When one Xe atom in borophosphosilicate glass (Si$_{28}$B$_{6}$P$_{4}$O$_{75}$, B:P:Si = 3:2:14) (at one cell's bottleneck, in a ring of 7 Si, 1 B and 8 O atoms, centred 1.62 Å from the nearest atom of the undisturbed glass, closest contact Xe to B 2.68 Å, at the transition state) is calculated with r²SCAN+rVV10 (remark: the glass is a bond-switching model), the net Bader charge of the xenon atom is 0.08 e, the maximum host-atom displacement is 1.95 Å, the strain energy stored in the glass is 1.75 eV and the residual strain energy E$_{strain}$ after removing the gas is 0.14 eV.